DFT results

Task: estimate the r²SCAN+D3(BJ)-ATM result for Na7NbO6 (R3).
Answer: lowest optical phonon at the zone centre (negative if imaginary) 75.72 cm⁻¹, mean electronic relative permittivity 3.147, long-wavelength refractive index (mean over directions) 1.774 and birefringence (extraordinary less ordinary index) -0.026

Q: What does DFT-PBEsol give for Cd2YSbO6 (R3) (on the lattice of Cd2YBiO6)?
A: The lowest optical phonon at the zone centre (negative if imaginary) is 79.80 cm⁻¹, the mean electronic relative permittivity is 4.796, the long-wavelength refractive index (mean over directions) is 2.190 and the birefringence (extraordinary less ordinary index) is -0.057.

Q: What does DFT-r2SCAN give for AlNbO4 (No. 119)?
A: The lowest optical phonon at the zone centre (negative if imaginary) is 177.7 cm⁻¹.

Task: estimate the DFT-PBEsol result for CdHg3S3Se (No. 160).
Answer: lowest optical phonon at the zone centre (negative if imaginary) 19.58 cm⁻¹

Q: What does DFT-r2SCAN give for Th2N2Se (No. 164) (uniaxial strain ∥ [1-100]: -2%)?
A: The lowest optical phonon at the zone centre (negative if imaginary) is 97.50 cm⁻¹, the mean electronic relative permittivity is 7.423 and the long-wavelength refractive index (mean over directions) is 2.725.

Q: What does DFT-PBEsol give for SrPtZn2Si (No. 107)?
A: The lowest optical phonon at the zone centre (negative if imaginary) is 80.99 cm⁻¹, the resistivity from phonons at 300 K (in the basal plane) is 21.07 μΩ cm, the resistivity from phonons at 300 K (along c) is 12.31 μΩ cm, the electron-phonon coupling constant λ is 0.357 and the electrons' mean free path at 300 K is 10.55 nm.

Q: What does DFT-HSE06 give for MgCd2Hg2Se5 (No. 119) (uniaxial strain ∥ [110]: -2.4%)?
A: The lowest optical phonon at the zone centre (negative if imaginary) is 22.22 cm⁻¹.

Experiment gives CdHgC4N4S4 (I-4) a refractive index of 1.9814 (single crystal, at 589.3 nm, in the basal plane, 293 K).
Task: estimate the DFT-PBEsol result for CdHgC4N4S4 (No. 82).
Answer: lowest optical phonon at the zone centre (negative if imaginary) 30.29 cm⁻¹, mean electronic relative permittivity 3.432, long-wavelength refractive index (mean over directions) 1.852 and birefringence (extraordinary less ordinary index) -0.175